First-principles data

With r2SCAN, we obtain for a (11-20)-oriented surface of NiPt3 (R-3m, rhombohedral) (8.2 Å film) a work function of 4.94 eV.

Calculations on a (110)-oriented surface of AlAg2Sc2 (Cmmm, orthorhombic) (12.6 Å film) with vdW-DF3-opt1 yield a work function of 3.49 eV.

With PBEsol, we obtain for a (110)-oriented surface of Sn4Rh (I41/acd, tetragonal) (6.6 Å film) a work function of 4.36 eV.

Calculations on a thin film exposing the (001) face of MoTa3 (about 11 Å thick ({332} on the underlying cubic axes), with W for the outermost Ta) with LDA yield a work function of 4.52 eV.

Calculations on the (010) surface of Sc3RhGaAl2Sn2 (Amm2) (17.9 Å film) with HSE06 yield a work function of 3.86 eV.

With HSE12+SOC, we obtain for Cl substituting for Se (next to 1 Nb and 2 Ti) in a sheet of Nb2TiSe6 (1 in 18) a work function of 5.18 eV.

With HISS, we obtain for the (010) surface of Co5NiGa6 (Cmmm) (6.0 Å film) (remark: doubtful) a work function of 4.62 eV.

With HSE06, we obtain for the (0001) surface of MnNi3 (R-3m) (16.2 Å film) (remark: doubtful) a work function of 3.98 eV.

Calculations on a (110)-oriented surface of PdPt4Ru (P4/mmm, tetragonal) (3.9 Å film) with r2SCAN yield a work function of 5.57 eV.

Calculations on Se_I (site 2 of 2) in a sheet of Bi2STeI2 (1 in 12) with r2SCAN (remark: doubtful) yield a work function of 6.39 eV.

With HSE06, we obtain for a (100)-oriented surface of Ca2Sr3Ba4 (C2/m, monoclinic) (9.0 Å film) a work function of 2.26 eV.

Calculations on a (110)-oriented surface of ZnPdLa2 (P21/m, monoclinic) (10.6 Å film) with rev-vdW-DF2 yield a work function of 3.90 eV.